Calculated properties

| formula | space group | case | functional | remark | result |
|---|---|---|---|---|---|
| MoIrPt8 | P4/m, no. 83 | - | WC | doubtful: it includes the strain energy of another functional's geometry | E_f -0.1 eV/atom |
| Ti2HgCl4 | C2/m | at 1 GPa | r²SCAN+D3(BJ) | without LO-TO splitting | highest Γ-point phonon frequency 405 cm⁻¹ |